PBEsol+DMFT predicts that a nanosheet of HfMoSn2Se8 (space group C2/m, No. 12) (2 layers thick) (remark: not the ground state) has a largest lasting moment of a d shell in the paramagnet of 1.260 μB, a largest instantaneous moment of a d shell of 2.132 μB and a mass enhancement of the quasiparticles of 1.929.
HSE06 gives the neutral point defect v_Sc (site 2 of 2) in MgSc2SnN4 (space group Pmm2, No. 25) (32 atoms/cell) a calculated gap between filled and empty levels of 0.389 eV, a net spin moment of the cell of 3 μB and a largest spin moment on one atom of 0.687 μB.
r²SCAN+D3(BJ) gives the neutral point defect Te_i in HfZr3Se6Te2 (space group P3m1, No. 156) (36-atom simulation cell, with respect to the elemental phases) a defect formation energy of 2.39 eV.
r²SCAN gives the neutral point defect Hf_i in Hf3Fe2In (space group P4/mmm, No. 123) (24 atoms/cell) a density of states within about 0.4 eV of the Fermi level of 0.650 states/eV per atom and a spin polarisation near the Fermi level of 14.42 %.
PBEsol predicts that the point defect Si_As in CaPd2PAs (space group I4mm, No. 107) (1/9 substitution) has a substitution energy of -0.44 eV.
HSE12 predicts that the point defect Al_Pt in L12 MnPt3 (space group Pm-3m, No. 221) (1/24 substitution) has a density of states within about 0.4 eV of the Fermi level of 0.387 states/eV per atom, a spin polarisation near the Fermi level of 5.85 % and a largest spin moment on one atom of 4.405 μB.
PBEsol gives a NbMoCo4(10-10) slab (space group P-3m1, No. 164) (d_slab = 8.1 Å) a surface energy of 3.00 J/m2.
PBEsol predicts that the neutral point defect v_Zn in ZnAl2SeTe3 (space group P1, No. 1) (35 atoms/cell) (remark: doubtful) has a net spin moment of the cell of 0.298 μB and a largest spin moment on one atom of 0.088 μB.
r²SCAN gives a BaPtGa2(11-20) slab (space group R-3m, No. 166) (d_slab = 8.6 Å) a work function of 3.16 eV.
HSE06+D3 gives HfZrTiS6 (space group Cm, No. 8) a calculated smallest direct gap of 1.445 eV.
HSEsol predicts that the (100) surface of Au2InSn (space group Pmmn) (6.4 Å film) has a calculated band gap of 0.00 eV.
HSE06 predicts that Zn2Pt3Si (space group R-3m, No. 166) has a calculated band gap of 0.00 eV.
r²SCAN+SOC predicts that a CrRu2(001) slab (space group C2/m, No. 12) (d_slab = 6.0 Å) (remark: doubtful) has a net moment of 0.55 μB/atom.
HISS predicts that an ordered InP0.8As0.2(11-20) slab (space group R-3m, No. 166) (d_slab = 3.9 Å) (remark: doubtful) has a calculated smallest direct gap of 0.491 eV.
PET-OMat-S (machine-learned potential) predicts that a neutral Pt vacancy in Y7Pt2Se2 (space group Imm2) (33-atom cell, from the pure elements) has a defect formation energy of 3.40 eV.
PET-MAD-S 1.6 (machine-learned potential) gives ZrPdCuIn (space group F-43m, No. 216) a volume of 17.1 Å³/atom.
r²SCAN gives a Nb4Mo(110) slab (space group I4/m, No. 87) (d_slab = 20.6 Å) a mean distance to the nearest neighbour of 2.749 Å, a distance between the film's outermost nuclei of 19.23 Å and a shortest distance between two atoms of 2.583 Å.
rSCAN predicts that Mg2Sc3Ag (space group P4/mmm, No. 123) has a density of states within about 0.4 eV of the Fermi level of 0.942 states/eV per atom.
PBEsol gives the (001) surface of ZnO (space group Pbca) (8.4 Å film) a calculated band gap of 1.30 eV. When bulk ZnO (P63mc) is measured, the band gap is 3.37 eV (300 K).
r²SCAN predicts that Ra2PdO3 (space group Immm) has an energy of formation of -2.04 eV/atom.
r²SCAN-L predicts that the neutral point defect v_Cu (site 1 of 2) in Cu3AlTe4 (space group I-42m, No. 121) (32-atom simulation cell, with respect to the elemental phases) (remark: doubtful: it includes the strain energy of another functional's geometry) has a defect formation energy of 0.82 eV.
r²SCAN gives Mo2HfTaC2N2 (space group C2/m, No. 12) a volume of 10.9 Å³/atom.
PBEsol gives SnGe7Si4 (space group Pm, No. 6) a calculated gap between filled and empty levels of 0.000 eV.
vdW-DF gives Pd substituting for Ni in ZrNi3S3 (space group R-3) (1 in 12) (remark: doubtful: it includes the strain energy of another functional's geometry) a substitution energy of 0.41 eV.